Computed values

crystal & system & functional & remark & ionisation energy [eV] \\
\hline
GeSb2Se2Te2 & sheet & DFT (PBEsol) & doubtful & 5.64 \\